BaLaMgRuO6 (R3) | DFT (r2SCAN) | ρ: 6.52 g/cc | decomposition energy ΔEd (compound minus competing phases): 15 meV/atom | atomization energy per atom: 5.75 eV/atom
TiAg2 intermetallic (P4/nmm) | DFT (r2SCAN) | ρ: 8.49 g/cc | decomposition energy ΔEd (compound minus competing phases): 12 meV/atom | atomization energy per atom: 3.49 eV/atom | electronic density of states at the Fermi level N(EF): 0.53 per eV per atom
Ti3SnO8 (Cmmm) | DFT (r2SCAN) | ρ: 4.99 g/cc | decomposition energy ΔEd (compound minus competing phases): 35 meV/atom | atomization energy per atom: 6.26 eV/atom
BaSbSe2F (P4/nmm) | optB86b-vdW | ρ: 5.56 g/cc | decomposition energy ΔEd (compound minus competing phases): 31 meV/atom
Sc2SiTe (I41/amd) | DFT (r2SCAN) | ρ: 4.39 g/cc | decomposition energy ΔEd (compound minus competing phases): 102 meV/atom | atomization energy per atom: 4.76 eV/atom | electronic density of states at the Fermi level N(EF): 0.15 per eV per atom
Sr2FeN2 (P-1) | DFT (r2SCAN) | ρ: 4.65 g/cc | decomposition energy ΔEd (compound minus competing phases): 12 meV/atom | atomization energy per atom: 4.31 eV/atom
sodium copper iron oxide Na3CuFe2O6 (C2/m) | r2SCAN+U | ρ: 4.51 g/cc | decomposition energy ΔEd (compound minus competing phases): 16 meV/atom
Sc2CSb (P6_3/mmc) | DFT (r2SCAN) | ρ: 5.16 g/cc | decomposition energy ΔEd (compound minus competing phases): 4 meV/atom | atomization energy per atom: 5.42 eV/atom | electronic density of states at the Fermi level N(EF): 0.27 per eV per atom